DFT results

SnGe7Te8 (Pm), neutral Te-on-Ge antisite (site 1 of 5), 32-atom cell, from the pure elements / LDA (remark: doubtful: it includes the strain energy of another functional's geometry) / formation energy 0.42 eV
CoAsO4 (Pnc2), Ir substituting for Co, 1 in 4 / HSE06 / computed widest gap near the Fermi level 1.708 eV / computed gap between filled and empty levels 1.708 eV
YTi2Rh2 (#139) / BLYP / density of states within about 0.4 eV of the Fermi level 0.925 states/eV per atom
BaMnS2O8 (#148), neutral copper in an interstitial position, relative to the pure elements, supercell of 36 atoms / HSE06 / formation energy 4.62 eV
WPt6Au (#123), copper-for-gold substitution, 1 out of 4 / r2SCAN / substitution energy -0.45 eV
Ga2AlN2P(100) slab (#44), film 10.2 angstroms in thickness / PBEsol+D3(BJ) / ionization energy 5.41 eV
Ta3Mo(100) slab (#129), film 9.7 angstroms in thickness / HSE12s (remark: doubtful: it includes the strain energy of another functional's geometry) / surface energy 3.19 J/m²
HfZrCS (R3m) / PBEsol / lowest optical phonon at the zone centre (negative if imaginary) 164.7 cm⁻¹
Pd6CuAs (#12), zinc-for-copper substitution, 1 out of 4 / PET-OMat-S (machine-learned potential) / substitution energy -0.69 eV
Ti4AgIn3 (#69), zinc-for-indium substitution (next to 4 Ag and 8 Ti), 1 out of 12 / HSE06 / density of states within about 0.4 eV of the Fermi level 0.714 states/eV per atom
Ti3Co2Zn (#123) / r2SCAN / computed band gap 0.00 eV
Ac4Se2TeSH4 (C2/m) / PBEsol / computed band gap 2.02 eV
Ag2CuPS4(100) slab (#82), film 11.1 angstroms in thickness / HSE03 / computed band gap 2.54 eV
LuAgSn (#157) / r2SCAN / lattice constant a 7.278 Å / lattice constant c 4.417 Å
InGa3Se4Te2 (#8), sulfur-for-tellurium substitution (next to 3 Ga), 16.7% S substitution / PBEsol / computed widest gap near the Fermi level 0.481 eV / computed gap between filled and empty levels 0.481 eV
In3GaTe4(11-20) slab (#166), film 4.3 angstroms in thickness / HISS / ionization energy 5.79 eV
SnGe(001) slab (#51), H-passivated thin film, t = 12.3 Å / HSE06 (remark: doubtful: it includes the strain energy of another functional's geometry) / surface energy relative to the bulk and H2 molecules 0.808 J/m²
Mg2Si (Pnma), Cu substituting for Mg (12-fold site), 1 in 16 / PBEsol / density of states within about 0.4 eV of the Fermi level 0.257 states/eV per atom
IrPtGe4(110) slab (#141), film 4.2 angstroms in thickness / r2SCAN+rVV10+SOC / density of states within about 0.2 eV of the Fermi level 0.427 states/eV per atom
ScInSe2(11-20) slab (#160), film 5.7 angstroms in thickness / r2SCAN+SOC (remark: doubtful: it includes the strain energy of another functional's geometry) / surface energy 0.55 J/m²
SrIr5Zn7 (C2), Ga substituting for Zn (next to 4 Ir and 6 Zn), 1 in 14 / PBEsol / substitution energy -0.41 eV
CuRhF6 (P-31c), O substituting for F, 8.33% O / SCAN0 (remark: doubtful: the cells may be in different spin or electronic states, so their differences needn't come from the stated change) / net spin moment of the cell 3 μB / largest spin moment on one atom 0.890 μB
TaNbRu4Rh2 (#25), neutral missing niobium atom, supercell size: 32 atoms / r2SCAN / mean outward shift of the defect site's first shell of neighbours -0.070 Å / largest shift of a host atom 0.104 Å
AsNbO4 (#2), neutral niobium self-interstitial, supercell size: 36 atoms / rVV10 / net spin moment of the cell 1 μB / largest spin moment on one atom 0.472 μB